Calculated properties

r2SCAN meta-GGA run on Mo diffusion along the (10-11)[1-210] symmetric tilt grain boundary in hcp Ru (remark: this method missed its lab check) finished: excess energy of Mo on a substitutional site over the most favorable Mo configuration there = 0.00 eV, substitutional molybdenum–ruthenium vacancy pair energy relative to the most stable molybdenum state there = 1.98 eV
DFT (PBEsol) run on β-Si₃N₄(0001) (NH₂: 6.0 nm⁻², NH: 6.0 nm⁻²), band of the bend of NH bonded to two B and Si (mixed with the bend of NH bonded to two Si; the lower in wavenumber of 2 such; one mode per cell) at the reacting site after the step N-H* + B2H6 → N-B2H5* + H2, 1.5 nm² per periodic cell (remark: not checked against measurements; the product may have lower forms) finished: IR intensity per cell with the field normal to the surface = 0.7 km/mol
rev-vdW-DF2 run on saddle point for F migration into the Si-terminated (021) surface of ZrSi₂, axes c < a < b, 1.6 F atoms/nm², between its most stable site on the surface and that up to 2.58 Å deep finished: wavenumber ν̃ of the lower of two localised F modes across the path in a static lattice = 305 cm-1, frozen-host vibration frequency of the fluorine atom for the harder of its two modes transverse to the path = 327 cm-1
PBEsol ΔSCF on r²SCAN+rVV10 geometries run on pristine NiSi(010) in the Pnma setting with b as the smallest lattice parameter, Si atom (in C3H10NSi; bonded to N and 3 C) of reacted SiMe3(NHSiMe3) (split into C3H9Si (on Si) and C3H10NSi (on Si)), adsorbed at a surface density of 0.44 × 10¹⁴ per cm² (remark: its lab check passed, but had no case like this; the thin slab distorts; the surface is metastable, as it has a lower form; other products may be lower) finished: BE(Si 2p3/2) relative to the Fermi edge with single-line experimental calibration = 100.39 eV, EB(Si 2p3/2) − EB(substrate Si 2p3/2) = 0.62 eV
rev-vdW-DF2 run on Al(CH₃)₃Cl(a) → Al(CH₃)₃(a) + Cl(a) on the Rh(100) facet (remark: this method missed its lab check; further bonds break past the saddle) finished: Ea from the adsorbed reactant = 0.33 eV
r²SCAN+rVV10 run on α-cristobalite SiO2(101) with 4.9 single silanols per nm², reaction O-SiH2(NHtBu)* + MeOH → O-SiH2(OMe)* + tBuNH2 (co-reactant's ligand exchange; following O-H* + SiH2(NHtBu)2 → O-SiH2(NHtBu)* + tBuNH2; the grafted Si is bonded to one O of the surface), 1.63 nm² cell (remark: the saddle covers only part of the step) finished: zero-point energy correction to the activation barrier from the adsorbed state = -0.01 eV, ΔZPE (separated reactants → transition state) = 0.06 eV
G0W0@ωB97X-D3(BJ)//ωB97X-D3(BJ) run on gaseous P(NH2)(OtBu)2, name: aminobis(tert-butoxy)phosphine (remark: not checked against measurements) finished: EB of occupied level 19 (numbered from the HOMO, degenerate levels grouped) = 20.2 eV, EB of occupied level 20 (numbered from the HOMO, degenerate levels grouped) = 22.4 eV, EB of occupied level 21 (numbered from the HOMO, degenerate levels grouped) = 25.0 eV, EB of occupied level 22 (numbered from the HOMO, degenerate levels grouped) = 27.1 eV, EB of occupied level 23 (numbered from the HOMO, degenerate levels grouped) = 30.5 eV, EB of occupied level 24 (numbered from the HOMO, degenerate levels grouped) = 31.5 eV
PBE0-D3(BJ)//ωB97X-D3(BJ) run on gas-phase abstraction Ni(Me-amd)2 + OH → Ni(CH3NC(CH2)NCH3)(Me-amd) + H2O, Me-amd: N,N'-dimethylacetamidinate (remark: the same calculation in ωB97M-V missed its lab check on activation energies) finished: enthalpic barrier at 298 K from infinitely separated reactants along the doublet reaction path = -77.4 kJ mol⁻¹
PBEsol on rescaled r²SCAN geometries run on TiSi₂ (Fddd), I bound to the Si vacancy, I neighbouring 5 Ti and 9 Si, vacancy creation included, I from HI precursor giving off H₂, Si removed to its elemental phase (remark: not checked against measurements) finished: solution energy without ZPE correction = 2.31 eV, energy of solution corrected for zero-point vibrations using r2SCAN frequencies = 2.33 eV
r2SCAN meta-GGA run on Zr diffusion along the coincidence interface of Cu(001) with TiN(001), 13:9 coincidence cell, rotation angle 33.7°, TiN strained by 1.5% and 1.5% (remark: this method missed its lab check; an idealized interface; may depend on the cell's width) finished: zirconium interstitial or interstitialcy migration barrier in the [110] direction = 2.44 eV, zirconium interstitial or interstitialcy migration barrier in the [1̄10] direction = 2.44 eV
r²SCAN+rVV10 run on tetragonal (P42/nmc) Hf₀.₂₅Zr₀.₇₅O₂:Sr with Sr at a cation-site fraction of 6.25% and compensating V_O at an O-site fraction of 3.12%, zero stress, one Zr₂₃Hf₇Sr₂O₆₂ special quasirandom structure (SQS) (remark: this method missed its lab check; the tetragonal cell is distorted, and is tetragonal only on average; nearer to cubic than to tetragonal) finished: energy relative to the polar o-phase (Pca2_1) = -28.0 meV per formula unit
PBEsol ΔSCF on r²SCAN+rVV10 geometries run on bare Mo(110), C atom (in C6H5S; bonded to H and 2 C, and to Mo of the surface; C-C 1.43 to 1.46 Å, C-surface Mo 2.23 Å; one of 2 alike) of reacted PhSH (split into C6H5S (on Mo) and H (on Mo)), coverage 0.89 per nm² (remark: not checked against measurements; other products may be lower) finished: core-level C 1s binding-energy shift (relative to C bonded to H and 2 C in gaseous PhSH, C-C 1.39 Å, the higher in binding energy of 2 such, after adding the adsorbate-free surface's work function) = -1.56 eV